Crystal & Case & Functional & Remark & Work function (WF) of the surface with the adsorbed species [eV] \\
\hline
O-precovered Ru(0001) (0.25 ML, hcp sites, 2×2) & reacted MoOCl4 (split into Cl3MoO (on O and Ru) and Cl (on Ru)), coverage 0.99 per nm² & r2SCAN on r2SCAN+rVV10 geometries & other products may be lower & 5.87 \\
pristine copper (111) substrate & adsorbed product of the step H2 → H* + H* (H2 dissociates at a bond to H), coverage 1.14 per nm² & r2SCAN on r2SCAN+rVV10 geometries & the product may have lower forms & 4.86 \\
bare Mo(110) & intact adsorbed AlMe3, coverage 0.89 per nm² & r2SCAN on r2SCAN+rVV10 geometries & at best metastable, as a reacted form is lower & 3.97 \\
Ir(111) with one fcc-bound O atom per four top-layer Ir atoms (2×2 periodicity) & intact adsorbed N2H4, coverage 0.98 per nm² & r2SCAN on r2SCAN+rVV10 geometries & - & 5.12 \\
fully oxygen-covered TiN(111), with the O adatoms extending the N sublattice and a third of them carrying H & intact adsorbed TiCl4, coverage 1.08 per nm² & r2SCAN on r2SCAN+rVV10 geometries & an idealized termination & 5.63 \\
bare, unpassivated (110) RuAl & intact adsorbed pyridine, coverage 1.00 per nm² & r2SCAN on r2SCAN+rVV10 geometries & - & 4.06 \\
bare, unpassivated NiSi(010) (space group No. 62, Pnma setting, b shortest) & intact adsorbed TiCl4, coverage 0.89 per nm² & r2SCAN on r2SCAN+rVV10 geometries & the thin slab distorts; the surface is metastable, as it has a lower form; may be in another magnetic state; at best metastable, as a reacted form is lower & 4.94 \\
pristine tungsten (110) substrate & intact adsorbed SiMe2(NMe2)2, coverage 0.88 per nm² & r2SCAN on r2SCAN+rVV10 geometries & at best metastable, as a reacted form is lower & 3.06 \\
(111)-oriented CoSi$_2$ with a bare surface ending in the atomic planes Si, Co, Si & reacted N2O (split into N2 (on Co) and O (on Si)), coverage 0.91 per nm² & r2SCAN on r2SCAN+rVV10 geometries & other products may be lower & 5.23 \\
pristine rhodium (111) substrate & intact adsorbed HfCl4, coverage 1.01 per nm² & r2SCAN on r2SCAN+rVV10 geometries & - & 5.49 \\